DFT results

a free-standing (100) film of 6 cation layers cut from polar orthorhombic (Pca21) HfO2, polar axis c, 1×2 cell, bare, doped with 1 Ba for Hf and 1 O vacancy per 51 Å² cell, dopants in the second cation layer by r²SCAN+rVV10 (remark: not checked against measurements; includes a lasting rearrangement of the host; the k-mesh can miss a band edge) → ionization potential (IP) at the face nearest the dopants 7.58 eV, energy from the valence band maximum to the vacuum level at the far face 7.67 eV, E$_{EA}$ at the dopant-side face 3.27 eV, electron affinity χ on the far side of the film 3.37 eV, calculated energy gap (counting any surface states) 4.3 eV
free-standing (100) slab of polar orthorhombic (Pca21) ZrO$_2$ with 6 cation layers, polar axis c, 1×2 cell, bare, doped with 1 Sn for Zr per 51 Å² cell, dopants in the middle layers by one-shot HSE06 on r²SCAN+rVV10 orbitals and geometries (remark: not checked against measurements; the doped film is only metastable; the k-mesh can miss a band edge) → surface ionization potential on the side where the vacuum level lies higher 8.35 eV, ionisation energy on the lower-vacuum-level side 8.15 eV, electron affinity χ on the side with the higher vacuum level 3.33 eV, χ (surface with lower E$_{vac}$) 3.13 eV, calculated energy gap (counting any surface states) 5.0 eV